{"compound": "monoclinic gallium oxide", "system": "Li-on-Ga substitution neighboring a Si-on-Ga substitution (Li_Ga–Si_Ga), charge state 0, 4-fold coordinated Ga site, C1 symmetry", "method": "DFT-r2SCAN", "⟨d(Si–O)⟩ over 2 O neighbors of the defect Si [Å]": 1.631, "net integrated spin magnetization [Bohr magnetons]": 1}
{"compound": "A-lanthanum oxide", "system": "N-on-O substitution neighboring a Si-on-La substitution (N_O–Si_La), charge -2, 6-fold O site, C1 site symmetry slightly distorted from Cs", "method": "HSE06 at r²SCAN's lattice", "⟨d(Si–O)⟩ over 2 O neighbors of the defect Si [Å]": 1.761, "N-Si bond distance at the defect site [Å]": 1.803}